Calculated properties

At the r²SCAN+rVV10 level, C$_{19}$H$_{13}$Cl$_2$NO$_2$S (space group P$\bar{1}$, #2) shows a N 2p PDOS per atom integrated over occupied states of 2.9, an occupied N 2p band centre relative to the VBM of -5.77 eV, a S 3p PDOS per atom integrated over occupied states of 3.9, an occupied S 3p band centre relative to the VBM of -2.98 eV, a Cl 3p PDOS per atom integrated over occupied states of 5.0 and an occupied Cl 3p band centre relative to the VBM of -3.44 eV.
At the r²SCAN+rVV10 shifted to the HSE06 gap level, C$_{12}$H$_{14}$N$_6$Ni (space group P$\bar{1}$, #2) shows a refractive index at 589 nm in a direction 30° from the b axis of 1.56, a refractive index at 589 nm for light polarized at 46° to a of 1.83 and an index of refraction at 589 nm for light polarized 48° from the c-axis of 1.86.
At the r2SCAN level, Y$_3$AgZn$_2$ (space group P4/mmm, #123) shows a stiffness coefficient c$_{11}$ of 99.5 GPa, a stiffness coefficient c$_{12}$ of 52.1 GPa, a stiffness coefficient c$_{13}$ of 49.9 GPa, a stiffness coefficient c$_{33}$ of 99.4 GPa, a stiffness coefficient c$_{44}$ of 41.5 GPa and a stiffness coefficient c$_{66}$ of 44.0 GPa.
According to r2SCAN, Tl$_2$Mn$_2$TiS$_6$ (space group C2/m, #12) has a total magnetic moment per atom of 0.7 μ_B/atom.
At the r2SCAN level, La2Pt4Zn3Al (space group P-4m2) shows a bare Drude plasma energy of 4.23 eV, a smallest principal Drude plasma energy ħω_p of 3.51 eV, an energy of the lowest-lying plasmon of 12.10 eV, a Q$_{LSP}$ (−ε′/ε″) at 633 nm of 0.49, a solar absorptance α$_s$ (opaque) of 37 % and a visible light transmittance of a 10 nm film of 36 %.
At the r²SCAN+rVV10 level, V$_2$O$_4$(SO$_4$) (space group Pnma, #62) shows a ⟨q$_{Bader}$⟩(V) of 2.32 e, a ⟨q$_{Bader}$⟩(S) of 4.01 e and a ⟨q$_{Bader}$⟩(O) of -1.08 e.
According to r²SCAN+rVV10, SrSe$_2$F$_{10}$ (space group C2/c, #15) has an effective mass of holes at 22° to the ab-plane normal of 1.2 m0, a hole eff. mass (2° from [10$\bar{1}$]) of 20 m0 and a hole effective mass along the b axis of 23 m0.
According to r2SCAN, CaPdAsO$_6$ (space group P312, #149) has a Bader volume averaged over Ca sites of 12.2 Å3, a Bader volume averaged over Pd sites of 10.7 Å3, a Bader volume averaged over As sites of 5.8 Å3 and a Bader volume averaged over O sites of 13.4 Å3.
According to r2SCAN, Sc$_3$RhAl$_3$Ge$_2$ (space group P$\bar{6}$2m, #189) has a shear modulus of 82.8 GPa, a Young's modulus (Y) of 200 GPa, a Poisson's ratio ν of 0.21, a density ρ of 4.94 g/cm³, an inverse volume compressibility of 113 GPa and a universal elastic anisotropy index of 0.16.
According to r2SCAN, Ti3FePd2Al3 (space group P-62m) has a shortest Ti–Fe distance of 2.39 Å and a shortest Pd–Al distance of 2.70 Å.
According to r2SCAN, Nb$_3$Co$_5$ (space group Cmmm, #65) has a density of states at the Fermi energy of 0.52 per eV per atom.
At the r²SCAN+rVV10 level, La$_4$GaSe$_3$ (space group Pm$\bar{3}$m, #221) shows a bare Drude plasma energy of 2.87 eV, an energy of the lowest-lying plasmon of 11.94 eV, a Q$_{LSP}$ (−ε′/ε″) at 633 nm of 0.03, a solar absorptance α$_s$ (opaque) of 54 %, a visible light transmittance of a 10 nm film of 52 % and an avg. Im ε$_{inter}$ for λ from 800 to 2500 nm of 23.
According to r²SCAN with spin–orbit coupling, ZrSe$_2$S (space group P2$_1$/m, #11) has a r2SCAN E$_g$ w/ SOC of 0.79 eV.
According to r²SCAN+rVV10 shifted to the HSE06 gap, LiC$_5$H$_3$O$_2$N$_4$·2H$_2$O (space group P1, #1) has an E$_{onset}$ (direct absorption, α = 1/μm) of 4.46 eV, a computed blueshift of the absorption onset from the bandgap of 0.17 eV, an E$_{onset}$ (direct absorption, α = 10/μm) of 4.49 eV, an optical absorption coefficient for vertical transitions at a wavelength of 589 nm of 0.00 per μm and a photovoltaic efficiency limit of a 0.5 μm film from direct optical transitions of 0.0 %.
At the r2SCAN level, Sr$_6$N$_3$H$_2$I (space group P$\bar{3}$m1, #164) shows an electron effective mass of 0.96 m0.
According to r²SCAN+rVV10, CuAlBr$_4$ (copper(I) tetrabromoaluminate) (space group P$\bar{4}$2c, #112) has a density of states effective mass for electrons of 0.32 m0, an effective density of states at the conduction band edge at 300 K of 4.6e+18 per cm³, a splitting between the lowest and second-lowest conduction bands of 1.15 eV, a hole mass of 5.0 m0, a m$_h$* (DOS) of 3.8 m0 and a N$_v$ at 300 K of 1.9e+20 per cm³.
According to r2SCAN, CaRh$_6$Ge$_3$Si (space group P$\bar{6}$m2, #187) has a Bader volume averaged over Ca sites of 12.7 Å3, a Bader volume averaged over Rh sites of 16.8 Å3, a Bader volume averaged over Ge sites of 14.4 Å3 and a Bader volume averaged over Si sites of 9.3 Å3.
According to r2SCAN, AmN (space group Fm-3m) has a total magnetic moment per atom of 3.0 μ_B/atom.
At the r2SCAN level, BaAgZn$_2$ (space group R3m, #160) shows a spectral reflectance R(λ) at 450 nm of 35 %, a spectral reflectance R(λ) at 550 nm of 67 %, a spectral reflectance R(λ) at 633 nm of 71 % and a spectral reflectance R(λ) at 650 nm of 71 %.
At the r²SCAN+rVV10 level, GaBrF (space group P$\bar{1}$, #2) shows an in-plane electron effective mass of 0.76 m0, a density of states effective mass for electrons of 1.8 m0, an effective density of states at the conduction band edge at 300 K of 6.2e+19 per cm³, a splitting between the lowest and second-lowest conduction bands of 1.53 eV, a hole mass of 2.3 m0 and an in-plane hole effective mass m*$_h$,∥ of 1.7 m0.
According to r2SCAN, Pd2PtSn4 (space group C2/m) has a width of the photon-energy range with hyperbolic dispersion of 0.00 eV and an avg. Im ε$_{inter}$ for λ from 800 to 2500 nm of 44.
At the r2SCAN level, RhPd6Au (space group P4/mmm) shows a total magnetic moment per atom of 0.5 μ_B/atom.
At the r2SCAN level, Ca$_2$La$_2$RhPt$_2$ (space group C2/m, #12) shows a volume per atom of 28 Å^3/atom.
According to HSE06, Sr$_2$AlUS$_6$ (space group P2$_1$/c, #14) has a computed direct gap E$_g$^dir of 2.40 eV.
According to r2SCAN, MnZn$_6$ (space group R$\bar{3}$m, #166) has a ħω_p of 5.18 eV, a √⟨v_F²⟩ of 7.60 ×10⁵ m/s, a ρλ of 14.9 ×10⁻¹⁶ Ω m², a smallest intraband plasma frequency of 3.40 eV, a maximum plasma frequency of 5.87 eV and a product of resistivity and electron mean free path along the most favourable axis of 11.8 ×10⁻¹⁶ Ω m².
According to r²SCAN+rVV10, LaAuSe$_2$ (space group Pbcm, #57) has a hole effective mass along a of 0.55 m0, a c-axis hole effective mass of 1.2 m0 and a hole effective mass along the b axis of 2.3 m0.
According to r2SCAN, Ca$_4$SiAs (space group P4/mmm, #123) has an As-site V$_{zz}$ of -0.68 ×10²¹ V/m², an asymmetry parameter η of the As EFG tensor of 0.00, a size of the As NMR quadrupolar coupling C$_Q$ of 5.09 MHz and a highest zero-field quadrupole resonance frequency of the As nuclei of 2.55 MHz.
According to r2SCAN, YbNiIr (space group Imma, #74) has an absolute local spin moment on Yb including SOC of 0.19 μB and a net spin magnetic moment including spin–orbit interaction of 0.22 μB per formula unit.
According to r²SCAN shifted to the HSE06 gap, RbNpO$_4$ (space group P2$_1$/c, #14) has an E$_{onset}$ (direct absorption, α = 1/μm) of 3.66 eV, a computed blueshift of the absorption onset from the bandgap of 0.41 eV, an E$_{onset}$ (direct absorption, α = 10/μm) of 4.05 eV, an optical absorption coefficient for vertical transitions at a wavelength of 589 nm of 0.00 per μm and a photovoltaic efficiency limit of a 0.5 μm film from direct optical transitions of 0.8 %.
At the HSE06 level, LiTbW$_2$O$_8$ (space group P2/c, #13) (remark: 4f levels left out) shows a computed band gap of 5.1 eV.
At the r2SCAN level, MgAg$_2$Zn$_9$ (space group R$\bar{3}$m, #166) shows an ε$_2$ at 3 eV excluding the intraband (Drude) term of 16 and an ε$_2$ at 5 eV excluding the intraband (Drude) term of 2.9.
According to r²SCAN+rVV10, Cs2RuBr5Cl (space group I4mm) has a formation energy from the elements of -1.3 eV per atom.